Calculated properties

Task: estimate the r2SCAN meta-GGA result for MgZnO$_{2}$ (Pmc2₁) with 3.12% Ce on the Mg site, 6.6×10²⁰ Ce atoms/cm³ (ordered alloy, periodic array of neutral dopants, at the undoped r2SCAN lattice, no spin-orbit coupling) (remark: not checked against measurements).
Answer: mean energy of the minority-spin Ce f level in the conduction band (above the valence band edge) 5.19 eV, bottom of the minority-spin Ce f level in the conduction band (above the valence band edge) 4.53 eV, top of the minority-spin Ce f level in the conduction band (above the valence band edge) 6.16 eV, filling of the minority-spin Ce f level in the conduction band 0.0 % and share on Ce of the minority-spin Ce f level in the conduction band 78 %

Q: What does RPBE on r2SCAN geometries give for an Ga atom inserted into amorphous Mo$_{2}$C (relaxed from the largest voids, mean over sites) (remark: the same calculation in r2SCAN missed its lab check; a learned potential made the glass; single hops understate the barrier to diffusion)?
A: The energy barrier of the most facile single hop is 1.40 eV and the solution energy at the saddle point of the lowest-barrier hop, relative to bulk Ga is 2.68 eV.

Q: What does r2SCAN with half a core hole give for an O atom (neighbours Ga at 1.86 Å (which has 4 O), Zn at 1.91 Å (4 O), In at 2.10 Å (5 O)) in amorphous InGaZnO4 of low density (5.53 g/cm³) (defect-free, quenched sample 8, 1 eV broadening, energy scale calibrated to ZnO's measured peak) (remark: such values missed their lab check; a learned potential made the glass)?
A: The O K-edge absorption onset at a cross section of 0.25 Mb is 532.11 eV, the center of mass of the O K-edge XAS spectrum between 528 and 548 eV is 538.83 eV, the O K-edge XANES peak energy (peak 1 of 2) is 534.3 eV and the energy of the 2nd of 2 peaks in the O K-edge XANES is 537.1 eV.

Task: estimate the r2SCAN+rVV10 result for the reaction Sc-O + HF → Sc-F + H-O of one molecule with one Sc-O bond in vitreous Sc$_{2}$O$_{3}$ (at one 2.45 Å bond picked as typical, with the attacked Sc bonded to 7 O, and the leaving O to 5 Sc at angles of 89°, 89°, 92° and 155° to the bond) (remark: a learned potential made the glass; other bonds change too; the molecule falls apart with no barrier; the attacked bond doesn't fully break).
Answer: ΔE$_{ZPE}$ for the reaction (starting from the free gas and the empty glass) 0.12 eV

Q: What does r2SCAN-D4//ωB97X-D3(BJ) give for the gas-phase dissociative electron attachment e⁻ + BMe2(OPh) → BMe2⁻ + OPh (remark: not checked against measurements)?
A: The thermodynamic energy threshold E$_{thr}$ at 0 K is 4.86 eV.

Task: estimate the optB86b-vdW on r2SCAN geometries result for Mn on C's site in NbC (Fm-3m) (rich limits set by the pure elements or spontaneous vacancies, ignoring other compounds) (remark: not checked against measurements).
Answer: heat of solution of bulk manganese at the Nb-rich limit 4.11 eV and heat of solution of bulk manganese at the C-rich limit 4.24 eV

Q: What does RPBE on r2SCAN geometries give for vacancy-mediated migration of yttrium in orthorhombic Mo$_{2}$C (#60) (on Mo's site, paired with a vacancy of Mo, axes a < c < b) (remark: not checked against measurements; activation energies built on it missed their lab check)?
A: The E$_{m}$ along [001] is 3.34 eV, the upper limit on the migration energy for diffusion in all three dimensions is 3.58 eV and the highest saddle-point energy for solute jumps, relative to the most stable solute–vacancy pair is 2.79 eV.

Task: estimate the PBEsol on HSE06 geometries result for the fluorine-sulfur pair (F$_{\mathrm{i}}$–S$_{\mathrm{O}}$) in α-quartz SiO$_{2}$ (#154) (charge 0, spin 1/2, about C1 symmetry, nucleus: O with 2 Si at 1.60 to 1.61 Å, 2.65 Å from the atom with the most spin).
Answer: isotropic ¹⁷O HFCC -49.9 MHz, A$_{dip}$(¹⁷O) (A∥ = A$_{iso}$ + 2A_dip) -11.7 MHz, ¹⁷O quadrupole coupling constant -5.09 MHz and N↑ − N↓ in the atom's Voronoi cell 0.081 electrons

Task: estimate the DFT-LDA result for cobalt at the Σ19 (331)[1$\bar{1}$0] symmetric tilt grain boundary in fcc copper (substituting for Cu, 0.9 solute atoms per nm²) (remark: the solute's site lies off the boundary plane).
Answer: moment on the Co solute atom 0.99 Bohr magnetons

Q: What does r2SCAN meta-GGA give for a W atom (bonded to 1 O at 2.12 Å and 10 W at 2.67 to 3.23 Å; in the electrode's outer plane) in a stack of Al$_{2}$O$_{3}$ (amorphous) between the (110) faces of two tungsten electrodes (remark: one small model of the interface; the stack has a lower, rebuilt form)?
A: The tungsten net charge from Bader partitioning of the ground-state density is 0.28 e.

Task: estimate the RPBE on r2SCAN geometries result for Ag dissolved in cubic ScAl (#221) (rich limits set by the pure elements or spontaneous vacancies, ignoring other compounds) (remark: the same calculation in r2SCAN missed its lab check; this route is in doubt).
Answer: equilibrium activation energy for diffusion by the Sc vacancy mechanism, relative to its most stable site (Sc-rich limit) 3.67 eV, equilibrium activation energy for diffusion by the Al vacancy mechanism, relative to its most stable site (Sc-rich limit) 2.78 eV, equilibrium activation energy for diffusion by the Sc vacancy mechanism, relative to its most stable site (Al-rich limit) 1.46 eV and equilibrium activation energy for diffusion by the Al vacancy mechanism, relative to its most stable site (Al-rich limit) 4.03 eV

Task: estimate the r2SCAN+rVV10 result for rs-GaN with 12.5 cation% Mg and 12.5 cation% Sn (stress-free, one quasi-random Ga36Mg6Sn6N48 cell).
Answer: volume per cation site 19.56 Å³

Task: estimate the HSE06 hybrid DFT result for the magnesium-hafnium pair (MgSi–HfSi) in beta-Si$_{3}$N$_{4}$ (charge -1, spin 1/2, about Cs symmetry, nucleus: N with 3 Si at 1.75 to 1.77 Å, 2.86 Å from the atom with the most spin, mean of 2 alike).
Answer: isotropic hyperfine parameter A$_{iso}$ of ¹⁴N 6.79 MHz, ¹⁴N dipolar HFCC A$_{dip}$ (A∥ = A$_{iso}$ + 2A_dip) 4.52 MHz, ¹⁴N nuclear quadrupole coupling constant -1.43 MHz, quadrupole asymmetry parameter 0.19, N↑ − N↓ in the atom's Voronoi cell 0.078 electrons and integrated s spin density inside the atomic PAW sphere 0.003 electrons

Q: What does r2SCAN meta-GGA give for the oxygen-beryllium pair (OAs–BeAl) in AlAs (charge 0, C3v symmetry, local vibrational mode: the 6th highest of 7, in a phonon gap)?
A: The fractional contribution of the defect's beryllium atom to the kinetic energy of the mode is 0.02 and the displacement angle θ relative to ⟨111⟩ (defect O) is 1 degrees.

Q: What does HSE06 hybrid DFT give for Rh on Hf's site in HfZrO4 (P21) (an ordered alloy)?
A: The d$_{min}$(Rh–O), q = -1 is 2.00 Å, the off-centre displacement of the Rh atom at charge -1 is 0.35 Å, the d$_{min}$(Rh–O), q = -2 is 2.07 Å, the off-centre displacement of the Rh atom at charge -2 is 0.33 Å, the d$_{min}$(Rh–O), q = -3 is 2.00 Å and the off-centre displacement of the Rh atom at charge -3 is 0.96 Å.

Task: estimate the HSE06 on r2SCAN geometries result for the recoil ejection of Hf from the surface of hydroxylated monoclinic HfO2(-111), with 2.3 terminal OH, 2.3 bridging OH and 2.3 H2O per nm² (kick along the outward normal to the Hf atom, which has 6 Hf-O bonds to the surface and lies 2.31 Å below the highest atom, 1.31 nm² cell at 0 K) (remark: not checked against measurements).
Answer: frozen-geometry removal energy E$_{rem}$ of neutral Hf 24.78 eV

Q: What does r2SCAN on HSE06 geometries give for nickel at the zirconium position (NiZr) in monoclinic ZrO$_{2}$ (#14) (charge +1, spin 1/2, about C1 symmetry, nucleus: Zr with 7 O at 2.03 to 2.47 Å, 2.47 Å from the atom with the most spin) (remark: not checked against measurements; a lower, rearranged state exists)?
A: The quadrupolar coupling constant of ⁹¹Zr is -50.9 MHz.

Q: What does r2SCAN+rVV10 give for La-doped m-HfO$_{2}$ (P21/c, 12.5% cation substitution, 3.12% of O sites vacant for charge compensation, dopants filling successive cation planes normal to the polar-phase c axis) (stress-free, Hf28La4O62 cell) (remark: not checked against measurements)?
A: The minimum pseudocubic lattice parameter is 5.147 Å, the second-longest pseudocubic lattice parameter is 5.231 Å and the longest pseudocubic lattice constant is 5.322 Å.

Task: estimate the PBEsol on rescaled r2SCAN geometries result for mode I cleavage on (11$\bar{2}$2) in hexagonal AlN (#186) (wurtzite structure, a corrugated cut whose sides interlock by 0.31 Å, with Al outermost on one side and N on the other) (remark: not checked against measurements; may depend on the slab's thickness; this cut was chosen for its relaxed work, and a flat one may break fewer bonds).
Answer: unrelaxed cleavage energy (total for both faces) 8.58 J/m2

Task: estimate the rev-vdW-DF2 result for SiH$_{3}$ adsorbed on Si-terminated NbSi$_{2}$(10$\bar{1}$2) precovered with 16.9 Nb per nm² (1.53 nm² cell) (remark: the surface itself rearranges; the layer rearranges into a lower form than its reference; an adsorbed state may be short-lived; the layer is metastable).
Answer: net Bader charge of the adsorbate -1.02 e, adsorbate-induced work function change 0.11 eV and highest harmonic vibrational frequency of the adsorbate 2071 1/cm

Task: estimate the rev-vdW-DF2 result for N(CH$_{3}$)$_{2}$* on Al/Cu-terminated η2-CuAl(001) (b < c < a) (1.23 nm² cell) (remark: the surface itself rearranges).
Answer: eΦ at an adsorbate coverage of 2.4 per nm² 3.12 eV, Δq$_{Bader}$ per adsorbate (mean, negative for electron gain) at 2.4 nm⁻² -0.91 e, eΦ at an adsorbate coverage of 3.2 per nm² 3.49 eV, Δq$_{Bader}$ per adsorbate (mean, negative for electron gain) at 3.2 nm⁻² -0.84 e, eΦ at an adsorbate coverage of 4.1 per nm² 3.38 eV and Δq$_{Bader}$ per adsorbate (mean, negative for electron gain) at 4.1 nm⁻² -0.82 e

Task: estimate the rev-vdW-DF2 result for the band of the Mo-O stretch of O bonded to two Al and Mo (mixed with the Al-O stretch of OH bonded to two Al; Al-O stretch of O bonded to two Al and Mo; one mode per cell) at the reacting site after the step O-H* + MoOCl4 → O-MoOCl3* + HCl on hydroxylated α-Al2O3(0001), with 15.3 bridging OH per nm² (1.4 nm² cell) (remark: the product may have lower forms).
Answer: mean bond distance of the stretching bonds 1.890 Å

Task: estimate the LAK with a full core hole on r2SCAN geometries result for an O atom (neighbours Ga at 1.84 Å (which has 4 O), Zn at 2.01 Å (4 O), Zn at 2.07 Å (4 O), In at 2.21 Å (6 O)) in amorphous In-Ga-Zn-O (In:Ga:Zn = 2:1:2) (defect-free, quenched sample 6, 1 eV broadening, energy scale calibrated to ZnO's measured peak) (remark: not checked against measurements; a learned potential made the glass).
Answer: O K-edge σ$_{abs}$ at peak 1 of 3 1.37 Mb, σ$_{peak}$ (O K-edge, 2nd of 3 peaks) 0.94 Mb and absolute height of the 3rd of 3 oxygen K-edge absorption peaks 0.34 Mb

Task: estimate the r2SCAN meta-GGA result for a Zn atom (bonded to 4 O; 3.83 Å from the defect) at interstitial H (charge -1; as a hydroxyl; nearest metals Zn at 2.3 Å, Zn at 2.3 Å, Zn at 2.6 Å, In at 2.6 Å and In at 2.6 Å) in amorphous indium zinc oxide with an atomic In:Zn ratio of 1:5 (remark: not checked against measurements; a learned potential made the glass; metals trap two of the electrons, and in HSE06 such forms are almost never as stable as charge +1; without the cell's charged background, about 0.2 eV higher per unit of positive charge; with the core hole its sign may differ).
Answer: Zn 1s binding energy shift without final-state effects, relative to the Zn average in the defect-free film -0.10 eV and Zn 1s BE shift (initial state only, same atom, defective minus pristine) 0.08 eV